crystal & symmetry & system & functional & remark & result \\
\hline
MgZn3Ga2P2N8 & P1 & - & r²SCAN & - & average electron effective mass 0.30 m0 \\
monoclinic As$_3$Ga$_6$NP$_2$ & No. 5 & neutral As antisite on the P site ($\mathrm{As_{P}}$) (site 2 of 2), 36-atom simulation cell, with respect to the elemental phases & GAM & doubtful: it includes the strain energy of another functional's geometry & defect formation energy 0.56 eV \\
monoclinic C$_2$NY$_6$ & No. 12 & (010) facet, film thickness 3.5 Å & BEEF-vdW & - & electron work function 2.90 eV \\
trigonal rubidium gallium bismuth hydride RbGaBiH & No. 156 & neutral H monovacancy ($\mathrm{V_{H}}$), calculated in a cell of 36 atoms & r²SCAN & doubtful: the moment doesn't fit the electron count, so bands are partly filled on this k-mesh & net spin magnetization integrated over the cell 0.750 μB; largest on-site spin moment 0.146 μB \\
tetragonal intermetallic Ca$_5$Ag$_4$Zn & No. 123 & - & optB88-vdW & - & theoretical E$_{gap}$ 0.00 eV \\
hexagonal intermetallic CaPd$_2$Sn & No. 194 & neutral native Ca interstitial ($\mathrm{Ca_{i}}$), 32-atom simulation cell, with respect to the elemental phases & GGA-PBEsol & - & defect formation energy 0.23 eV \\
Pt3S2Se2Te2 & Cm & (010) surface, 5.8 Å film & HSE & - & DOS within ~0.2 eV of E$_F$ 0.221 states/eV per atom \\
tetragonal intermetallic Mg$_4$Ag$_3$ & No. 139 & (100) facet, film thickness 8.3 Å & r²SCAN & - & surface formation energy 1.07 J m-2 \\
SrYAuSe3 & P21/m & (010) surface, 10.2 Å film & GGA-PBEsol & - & electron affinity (EA) 4.03 eV \\
rhombohedral intermetallic ScHf$_2$Zr$_4$ & No. 166 & - & HSE & - & DOS within ~0.2 eV of E$_F$ 0.638 states/eV per atom \\
Co6Si3Ge & Cm & - & r²SCAN & - & DOS within ~0.4 eV of E$_F$ 0.428 states/eV per atom; enthalpy of mixing ΔH$_{mix}$ from the P$\bar{3}$m1 end members Co$_3$Si$_2$ and Co$_3$Ge$_2$ 9.756 meV per atom \\
trigonal Sb$_2$Sn$_2$Te$_5$ & No. 164 & Ge at the Sb position ($\mathrm{Ge_{Sb}}$), 1 of 8 replaced & LDA & doubtful: it includes the strain energy of another functional's geometry & energy of substitution -0.08 eV \\